Q: What does r2SCAN ΔSCF on r2SCAN+rVV10 geometries give for a Ga atom (in C2H6Ga; bonded to 2 C, and to Ge of the surface) of reacted GaMe3 (split into C2H6Ga (on Ge) and CH3 (on Ge)) on bare Ge(100), with buckled dimers (p(2×2)) (coverage 0.78 per nm²) (remark: its lab check passed, but had no case like this; its calibration, in a metal, may not carry over; other products may be lower)?
A: The core-level Ga 2p3/2 binding energy (from the vacuum level of the adsorbate-free surface, calibrated to one measured line) is 1121.80 eV.